Computed values

## RuCo2Ni2Si10 (space group R3m), -1.2% uniaxial strain along [0001]
SevenNet-l3i5 (machine-learned potential) results
energy relative to the unstrained structure: 0.544 meV/atom
uniaxial stress (tension positive): -1.084 GPa

## rhombohedral V3Mo2 (space group R-3m), under uniaxial strain of +3% in the [11-20] direction
PET-OMat-S (machine-learned potential) results
energy relative to the unstrained structure: 3.801 meV/atom
uniaxial stress (tension positive): 2.865 GPa

## monoclinic ordered Hf0.5Zr0.5Ag4 (space group C2/m), under uniaxial strain of +2.4% in the [100] direction
r2SCAN results
remark: doubtful
energy relative to the unstrained structure: 2.587 meV/atom

## orthorhombic Na2ZnBr4 (space group Cmmm), biaxially strained by +2% in the (001) plane, cell otherwise fixed
PBEsol results
energy relative to the unstrained structure: 1.821 meV/atom
⟨σ_∥⟩ (tension positive): 0.660 GPa

## 21H-SiC (space group P3m1), -1% biaxial strain in the (0001) plane
r2SCAN+D3(BJ) results
energy relative to the unstrained structure: 4.143 meV/atom
⟨σ_∥⟩ (tension positive): -6.615 GPa

## rhombohedral Ru2Ge3 (space group R-3c), (10-10) plane strained biaxially by -0.5%
MACE-MPA-0 (machine-learned potential) results
energy relative to the unstrained structure: 0.547 meV/atom
⟨σ_∥⟩ (tension positive): -1.017 GPa

## trigonal ordered Sn0.5Si0.375Ge0.125 (space group P3m1), (0001) plane strained biaxially by +0.75%
r2SCAN results
energy relative to the unstrained structure: 1.329 meV/atom
⟨σ_∥⟩ (tension positive): 1.091 GPa

## monoclinic Ni2AgS4 (space group P2/m), (001) plane strained biaxially by -2.4%
PET-OMat-S (machine-learned potential) results
energy relative to the unstrained structure: 7.866 meV/atom
⟨σ_∥⟩ (tension positive): -2.940 GPa

## rhombohedral PtAg (space group R-3m), (0001) plane strained biaxially by +0.5%
PET-OMat-S (machine-learned potential) results
energy relative to the unstrained structure: 0.682 meV/atom
⟨σ_∥⟩ (tension positive): 1.312 GPa

## rhombohedral Sb2Te3 (space group R-3m), +3.6% shear strain between [11-20] and [1-100]
PET-OMat-S+D3(BJ) (machine-learned potential) results
energy relative to the unstrained structure: 2.748 meV/atom
shear component of the stress tensor: 0.752 GPa

## rhombohedral In4AlN4Sb (space group R3m), (0001) plane strained biaxially by -1%
PET-MAD-S 1.6 (machine-learned potential) results
energy relative to the unstrained structure: 2.714 meV/atom
⟨σ_∥⟩ (tension positive): -2.436 GPa

## orthorhombic CSi5 (space group C222), (010) plane strained biaxially by +3%
PBEsol results
energy relative to the unstrained structure: 17.55 meV/atom
⟨σ_∥⟩ (tension positive): 5.486 GPa

## hexagonal CsBrCl2 (space group P6_3/mmc), biaxially strained by +3% in the (0001) plane, cell otherwise fixed
PBEsol results
energy relative to the unstrained structure: 3.823 meV/atom
⟨σ_∥⟩ (tension positive): 0.448 GPa

## B2 IrAl (space group Pm-3m), +1.5% uniaxial strain along [001], other dimensions held
OFR2 results
energy relative to the unstrained structure: 3.301 meV/atom
uniaxial stress (tension positive): 4.733 GPa

## tetragonal Ti4ZnRh (space group P4/nmm), uniaxial [110] strain of +1.5%, laterally clamped
PET-OMAD-S (machine-learned potential) results
energy relative to the unstrained structure: 2.071 meV/atom
uniaxial stress (tension positive): 2.891 GPa

## C15 ZrCo2 (space group Fd-3m), (001) plane strained biaxially by +1%
MACE-MPA-0 (machine-learned potential) results
energy relative to the unstrained structure: 1.423 meV/atom
⟨σ_∥⟩ (tension positive): 1.601 GPa

## CdSiO3 (space group P21/c), +1% uniaxial strain along [010]
PET-OMat-S+D3(BJ) (machine-learned potential) results
energy relative to the unstrained structure: 0.618 meV/atom
uniaxial stress (tension positive): 1.537 GPa

## tetragonal CaZnSiGeN4 (space group I-4), biaxially strained by +2% in the (001) plane, cell otherwise fixed
r2SCAN results
energy relative to the unstrained structure: 10.54 meV/atom
⟨σ_∥⟩ (tension positive): 7.014 GPa

## trigonal NbTiMoS6 (space group P3m1), biaxially strained by +2% in the (0001) plane, cell otherwise fixed
rVV10 results
energy relative to the unstrained structure: 10.65 meV/atom
⟨σ_∥⟩ (tension positive): 4.254 GPa

## tetragonal CoGaGe (space group P4/nmm), (001) plane strained biaxially by -1.2%
PBEsol results
energy relative to the unstrained structure: 3.375 meV/atom
⟨σ_∥⟩ (tension positive): -3.093 GPa

## triclinic CuWO4 (space group P-1), (001) plane strained biaxially by -1.2%
PET-OMat-S (machine-learned potential) results
energy relative to the unstrained structure: 2.109 meV/atom
⟨σ_∥⟩ (tension positive): -2.457 GPa

## TiMnCo4 (space group F-43m), -1.5% biaxial strain in the (001) plane
MACE-MPA-0 (machine-learned potential) results
energy relative to the unstrained structure: 4.373 meV/atom
⟨σ_∥⟩ (tension positive): -3.898 GPa

## tetragonal Ba2ScBiN6 (space group P4/mmm), under uniaxial strain of +0.8% in the [110] direction
CHGNet 0.3.0 (machine-learned potential) results
energy relative to the unstrained structure: 0.227 meV/atom
uniaxial stress (tension positive): 0.558 GPa

## tetragonal FeGaO4 (space group I4_1md), (001) plane strained biaxially by -0.8%
CHGNet 0.3.0 (machine-learned potential) results
energy relative to the unstrained structure: 0.684 meV/atom
⟨σ_∥⟩ (tension positive): -1.302 GPa